DFT results

* Zr3O4 in P-4m2: r2SCAN meta-GGA logarithmic average phonon frequency ω_log in r2SCAN 29.0 meV, London magnetic penetration depth of the defect-free crystal from r2SCAN 104 nm, coherence length ξ of the defect-free superconductor calculated with the r2SCAN functional 276 nm, r2SCAN superconducting gap anisotropy on the Fermi surface 113 %, r2SCAN-calculated λ × mean-squared phonon energy 614 meV²
* Cs2RuOs(CN)6 in Fm-3m: r2SCAN meta-GGA electronic part of the relative permittivity at the r²SCAN level 4.29